## half-OH, half-H terminated Si(100)-(2×1) surface (one of each per dimer, every OH on the same side of the row), etch step (*Si)2(*SiH)Si(OH) + HBr(g) → (*Si)(*SiH)SiBr(OH) + *SiH (HBr breaking the Si-Si back bond), 1.18 nm² cell
r2SCAN+rVV10 results
Si-Br distance of the newly formed bond in the product: 2.29 Å
Si-H distance of the newly formed bond in the product: 1.49 Å